Calculated properties

* ilmenite-type NiMnO3: r2SCAN+U+rVV10 formation energy -1.66 eV/atom
* LuCuGe (P6_3mc), spin-paired calculation: r²SCAN formation energy -0.71 eV/atom
* HgS2O7 (P2_1/c): r²SCAN formation energy -1.15 eV/atom
* MoRhGeAs (Pmn2_1): r²SCAN formation energy -0.26 eV/atom
* ordered Hf0.5Zr0.5OS (R-3m): r2SCAN+rVV10 formation energy -2.78 eV/atom
* Ni9Bi (P4/mmm): r²SCAN formation energy 0.03 eV/atom
* ScZr2P3 (P-3m1): r²SCAN formation energy -1.60 eV/atom
* BaBiScHfO6 (F-43m): r²SCAN formation energy -2.90 eV/atom
* Na2UF6 (Fddd): r2SCAN+U formation energy -3.52 eV/atom
* LiBe2CrO4 (P3m1): r2SCAN+U formation energy -2.65 eV/atom
* Cs2CaNiCl6 (P-6m2): r²SCAN formation energy -2.09 eV/atom
* SrMgH4 (Cmc2_1): GGA-PBE formation energy -0.39 eV/atom